Computed values

r2SCAN+SOC run on orthorhombic HfNb2CN2 (Immm, no. 71), constrained to the HfZr2CN2 lattice finished: average DOS within approximately ±0.2 eV of the Fermi level = 0.315 states/eV per atom
PET-MAD-S 1.6 (machine-learned potential) run on Tl2H2I3Br (Fmm2) (remark: without LO-TO splitting) finished: maximum zone-center phonon frequency (no LO-TO splitting) = 1296 cm^-1